Calculated properties

According to r2SCANh, CaSnSeO6 in P312, no. 149 has a calculated band gap of 3.9 eV.

At the r2SCAN level, HfTiN2O in I4mm, no. 107 (+0.8% (110) biaxial strain) shows a calculated band gap of 1.3 eV.

At the HISS level, ordered Sr0.2Ca0.8O in C2/m, no. 12 ((001) biaxial strain, ε_∥ = +1.6%, ε_⊥ = 0) shows a calculated band gap of 6.0 eV.

According to AM05, Sc3Co6CdIn2 in C2/m, no. 12 has a calculated band gap of 0.0 eV.

At the HSE06 level, Sc5C in R-3m, no. 166 shows a calculated band gap of 0.0 eV.

At the r2SCAN+D3(BJ)-ATM level, ScIr2CuB2 in Cmmm shows a calculated band gap of 0.0 eV.

According to HSE06, ordered Na0.8Li0.2I in Immm, no. 71 has a calculated band gap of 4.7 eV.

At the HSE06 level, Ti4AgInN2 in P-6m2, no. 187 shows a calculated band gap of 0.0 eV.

At the DD-PBE0 level, H4SnP2F2 in C2/m (-3% biaxial strain in the (001) plane, other dimensions held) shows a calculated band gap of 2.9 eV.

At the PBEsol level, Ca2MnO3 in P-3m1, no. 164 shows a calculated band gap of 0.7 eV.

At the LDA level, Mg2CdP2 in P3m1, no. 156 shows a calculated band gap of 0.6 eV.

At the HSE06 level, TaMoW8 in P-1, no. 2 shows a calculated band gap of 0.0 eV.

At the HSE06 level, half-Heusler HfPtGe (+3.6% axial strain in the [001] direction) shows a calculated band gap of 1.4 eV.

According to HSEsol, Ge2P3N in P21 has a calculated band gap of 0.0 eV.

According to HSE06, Ta2HfB6 in P6/mmm has a calculated band gap of 0.0 eV.

At the LDA level, Bi4Se4I3Cl in Cm, no. 8 shows a calculated band gap of 1.1 eV.

At the HSE06 level, EuCa3Zn2 in P4mm shows a calculated band gap of 0.0 eV.

According to mTASK, PbGaAlSe4 in P4/nbm has a calculated band gap of 2.3 eV.

At the r2SCAN level, NaLi2Bi in R3m, no. 160 shows a calculated band gap of 0.5 eV.

At the HSE06 level, Mg3BN3 in P63/mmc (+1.6% biaxial strain in the (10-10) plane) shows a calculated band gap of 2.6 eV.

According to HSE06, KSnH in Ama2, no. 40 (-1% (001) biaxial strain) has a calculated band gap of 0.9 eV.

According to HSE12s, ReSn4 in I4/mmm, no. 139 has a calculated band gap of 0.0 eV.

According to HSE06, Cs2RbIr3S6 in Cm, no. 8 has a calculated band gap of 2.3 eV.

According to HSE06, ordered Ga0.5Al0.5N in Pmmn, no. 59 (under +3% shear between [010] and [001]) has a calculated band gap of 3.5 eV.